{"compound": "monoclinic BaLaHOF2", "space_group": "P21/m", "system": "K replacing Ba (K_Ba)", "method": "r2SCAN+rVV10, against HSE06's band edges", "distance of the deepest charge transition level from the closer band edge [eV]": 2.26, "depth of the donor charge transition level from the CBM [eV]": 3.02, "acceptor level position above Ev [eV]": 2.26}
{"compound": "rhombohedral ordered Hg0.5Cd0.5Te", "space_group": "R3m", "system": "H at an interstitial site (H_i)", "method": "a hydrogen-like model (on r2SCAN+rVV10's band mass)", "remark": "a hydrogen-like estimate", "distance of the deepest charge transition level from the closer band edge [eV]": 0.00, "depth of the donor charge transition level from the CBM [eV]": 0.00}
{"compound": "rhombohedral K3Ca12Bi4Se3Br9", "space_group": "R32", "system": "Na replacing Ca (Na_Ca)", "method": "r2SCAN, against HSE06's band edges", "distance of the deepest charge transition level from the closer band edge [eV]": 0.67, "acceptor level position above Ev [eV]": 0.67, "defect capture barrier Eb (classical) [eV]": 0.20, "E_peak of the acceptor emission [eV]": 0.63}
{"compound": "triclinic CuMg4Zn12Be2AlTe20", "space_group": "P1", "system": "Li replacing Zn (Li_Zn)", "method": "a hydrogen-like model (on r2SCAN's band mass)", "remark": "a hydrogen-like estimate", "distance of the deepest charge transition level from the closer band edge [eV]": 0.10, "acceptor level position above Ev [eV]": 0.10}
{"compound": "orthorhombic HgZn2Be2S5", "space_group": "Cmc21", "system": "P replacing S (P_S)", "method": "r2SCAN+rVV10, against HSE06's band edges", "distance of the deepest charge transition level from the closer band edge [eV]": 0.85, "depth of the donor charge transition level from the CBM [eV]": 2.88, "acceptor level position above Ev [eV]": 0.85, "defect capture barrier Eb (classical) [eV]": 3.71, "E_peak of the acceptor emission [eV]": 2.20}
{"compound": "KCuZnTiSe3S", "space_group": "P1", "system": "P on S's site", "method": "r2SCAN, against HSE06's band edges", "distance of the deepest charge transition level from the closer band edge [eV]": 1.25, "acceptor level position above Ev [eV]": 1.25, "defect capture barrier Eb (classical) [eV]": 0.92, "E_peak of the acceptor emission [eV]": 1.13}
{"compound": "GeAs", "space_group": "C2/m", "system": "In on Ge's site", "method": "a hydrogen-like model (on r2SCAN+rVV10's band mass)", "remark": "a hydrogen-like estimate", "distance of the deepest charge transition level from the closer band edge [eV]": 0.02, "In acceptor level above the valence band maximum [eV]": 0.02}
{"compound": "rhombohedral NaLaSe2", "space_group": "R-3m", "system": "As replacing Se (As_Se)", "method": "r2SCAN+rVV10, against HSE06's band edges", "distance of the deepest charge transition level from the closer band edge [eV]": 1.11, "depth of the donor charge transition level from the CBM [eV]": 2.39, "dopant acceptor level above the VBM [eV]": 1.11}
{"compound": "orthorhombic BaTeI", "space_group": "Immm", "system": "Sb replacing Te (Sb_Te)", "method": "r2SCAN+rVV10, against HSE06's band edges", "distance of the deepest charge transition level from the closer band edge [eV]": 0.65, "depth of the donor charge transition level from the CBM [eV]": 0.95}
{"compound": "rhombohedral ordered Ba0.75Sr2.25BiBr3", "space_group": "R-3m", "system": "H at an interstitial site (H_i)", "method": "r2SCAN, against HSE06's band edges", "distance of the deepest charge transition level from the closer band edge [eV]": 0.65, "acceptor level position above Ev [eV]": 0.65, "ΔE_form(H_i, q = +1) at the VBM [eV]": 0.99}
{"compound": "monoclinic As2O3", "space_group": "P21", "system": "Ge replacing As (Ge_As)", "method": "r2SCAN+rVV10, against HSE06's band edges", "distance of the deepest charge transition level from the closer band edge [eV]": 1.62, "depth of the donor charge transition level from the CBM [eV]": 2.69, "acceptor level position above Ev [eV]": 1.62, "defect capture barrier Eb (classical) [eV]": 0.89, "E_peak of the acceptor emission [eV]": 1.92}
{"compound": "triclinic Mg2Zr5O12", "space_group": "P1", "system": "O vacancy (V_O)", "method": "r2SCAN, against HSE06's band edges", "distance of the deepest charge transition level from the closer band edge [eV]": 1.74}
{"compound": "triclinic PbTiI6", "space_group": "P-1", "system": "H at an interstitial site (H_i)", "method": "r2SCAN+rVV10, against HSE06's band edges", "distance of the deepest charge transition level from the closer band edge [eV]": 0.32, "depth of the donor charge transition level from the CBM [eV]": 0.32, "acceptor level position above Ev [eV]": 1.38}
{"compound": "CdBe4Te5", "space_group": "P21", "system": "interstitial H", "method": "r2SCAN+rVV10, against HSE06's band edges", "distance of the deepest charge transition level from the closer band edge [eV]": 0.68, "depth of the donor charge transition level from the CBM [eV]": 2.11, "acceptor level position above Ev [eV]": 0.68, "ΔE_form(H_i, q = +1) at the VBM [eV]": 1.48}
{"compound": "La2TeO6", "space_group": "P212121", "system": "Ca on La's site", "method": "r2SCAN, against HSE06's band edges", "distance of the deepest charge transition level from the closer band edge [eV]": 1.27, "acceptor level position above Ev [eV]": 1.27, "defect capture barrier Eb (classical) [eV]": 1.18}
{"compound": "trigonal Zn4GeTe5", "space_group": "P3m1", "system": "H at an interstitial site (H_i)", "method": "r2SCAN+rVV10, against HSE06's band edges", "distance of the deepest charge transition level from the closer band edge [eV]": 0.53, "depth of the donor charge transition level from the CBM [eV]": 1.09, "acceptor level position above Ev [eV]": 0.53, "ΔE_form(H_i, q = +1) at the VBM [eV]": 1.25}